Simulation summary

Task: estimate the HISS result for a two-dimensional crystal of CrSCl [P3m1] (layer count 3).
Answer: computed band gap E_g 1.96 eV

Task: estimate the DFT-PBEsol result for a B atom occupying a N lattice site (site 2 of 2) in Ta5CN4 [P-6m2] (substituted fraction x = 1/16).
Answer: average DOS within approximately ±0.4 eV of the Fermi level 0.392 states/eV per atom

Task: estimate the rMS-RPBEl result for the (010) face of TiPt [Pnma] (8.9 Å thick) (remark: doubtful: it includes the strain energy of another functional's geometry).
Answer: surface energy per unit area 2.15 J m-2

Task: estimate the DFT-HSE06 result for the (110) face of Mg2Pd3Zn [P4/mmm] (8.4 Å thick) (remark: doubtful).
Answer: average DOS within approximately ±0.2 eV of the Fermi level 0.274 states/eV per atom

Task: estimate the DFT-PBEsol result for Sr3Bi2 [R-3c].
Answer: harmonic average of the effective mass of holes over crystal directions 0.220 m₀, G_H 7.75 GPa, Hill-averaged Young's modulus 20.98 GPa, C11 40.21 GPa, C12 23.72 GPa and C13 19.05 GPa

Task: estimate the optPBE-vdW result for a Pb atom occupying a Mg lattice site (12-fold site) in SrMg6Zn4 [P-6m2] (substituted fraction x = 1/18) (remark: doubtful: it includes the strain energy of another functional's geometry).
Answer: energy of substitution 0.19 eV

Q: What does TASK give for FrAu2As [P2_1/m]?
A: The computed maximum gap around the Fermi energy is 1.470 eV and the computed energy separation between the highest filled and lowest empty states is 1.470 eV.

Q: What does DFT-HSE06 give for a neutral missing In atom in Y6PdIn2 [P-62m] (27 atoms per supercell, pure elements as reference) (remark: doubtful: it includes the strain energy of another functional's geometry)?
A: The formation energy E_f is 2.41 eV.